DFT results

| Formula | Space group | Theory | Theoretical density [g/cm^3] | Decomposition energy ΔEd (compound minus competing phases) [meV per atom] | Cohesive energy per atom [eV/atom] | experiment |
|---|---|---|---|---|---|---|
| hexagonal lithium zinc antimonide | P6_3mc | DFT (r2SCAN) | 5.31 | -45 | 2.32 | density 5.222 g/cm³ (GaGeLi type) |